Calculated properties

PBEsol predicts that Sn₆O (space group P3̄1m) (at a pressure of 8 GPa) has a (V − V_0)/V_0 of -9.837 %.
r2SCAN predicts that Ta2Nb5VN8 (space group P3m1) (at 12 GPa) has a (V − V_0)/V_0 of -4.553 %.
PBEsol predicts that Al₆P₅As (space group P4̄m2) (at a pressure of 2 GPa) has a (V − V_0)/V_0 of -2.236 %.
rev-vdW-DF2 predicts that Pb₄SiC₃ (space group P3m1) (at a pressure of 2 GPa) has a (V − V_0)/V_0 of -4.063 %.
PBE predicts that Fe₄Ni (space group R3̄m) (at a pressure of 6 GPa) has a (V − V_0)/V_0 of -9.783 %.
PBE+D3(BJ) gives AlBN₂ (space group P3̄m1) (at a pressure of 2 GPa) a (V − V_0)/V_0 of -6.368 %.
PBE+D3(BJ) predicts that PbZnTe2 (space group P-6m2) (at 1 GPa) has a (V − V_0)/V_0 of -4.957 %.
PBEsol predicts that CoNi₄Si₁₀ (space group R3̄m) (at a pressure of 3 GPa) has a (V − V_0)/V_0 of -1.713 %.
PBE predicts that Ir₂Cu₃Al₃ (space group P6̄m2) (at a pressure of 2 GPa) has a (V − V_0)/V_0 of -1.261 %.
PBEsol predicts that TaVO₅ (space group I4mm) (at a pressure of 10 GPa) has a (V − V_0)/V_0 of -6.369 %.
PBEsol gives Ni₇Ge₂Si₂ (space group P3m1) (at a pressure of 4 GPa) a (V − V_0)/V_0 of -1.970 %.
PBE predicts that Cu₂PbPAs (space group P4mm) (at a pressure of 6 GPa) has a (V − V_0)/V_0 of -8.463 %.